Calculated properties

## antiperovskite BiCa3N (space group #221)
DD-r2SCANH with spin-orbit coupling results
difference between the lowest direct and fundamental band gaps (E_dir − E_g) in DD-r2SCANH: 0.00 eV

## Ga3CuAs2Se2 (space group #115)
DD-r2SCANH with spin-orbit coupling results
difference between the lowest direct and fundamental band gaps (E_dir − E_g) in DD-r2SCANH: 0.00 eV